Simulation summary

Formula	Symmetry	Case	Theory	D(E) averaged from about 0.4 eV below to about 0.4 eV above E_F [states/eV per atom]
Ag5Pt7	P2/m	Au atom occupying an Ag lattice site (next to 5 Ag and 7 Pt), 1 in 10	SOGGA	0.895
In12ScSr3	P4/mmm	neutral vacant In site (site 5 of 5), 32-atom cell	HISS	0.430
BaCaZnIn	F-43m	neutral Zn vacancy, 32-atom cell	SOGGA	0.771
GeRh2Zn	Fm-3m	neutral Ge antisite on the Zn site, 32-atom cell	HSEsol	0.402
BPd3	Pnma	Au atom occupying a Pd lattice site (14-fold site), 1 in 24	DFT-LDA	0.390
alpha′-Ag3In	-	-	DFT-LDA	0.302
Rh9Si2Sn3Y3	P-62m	Sc atom occupying an Y lattice site, 1 in 6	r2SCAN+SOC	0.278
HfSe6SnTa	Cm	neutral vacant Se site (next to 2 Hf and 1 Ta), 27-atom cell	optB88-vdW	0.245